{"formula": "orthorhombic BiGa2Sr5", "sg": "Fmmm", "case": "zinc replacing gallium, 1/8 substitution", "xc": "HSE06", "substitution energy E_sub [eV]": 0.53}
{"formula": "CuO4Sn3", "case": "fluorine replacing oxygen (next to 4 Sn) in a sheet, 1/16 substitution", "xc": "SevenNet-l3i5 (machine-learned potential)", "substitution energy E_sub [eV]": -0.84}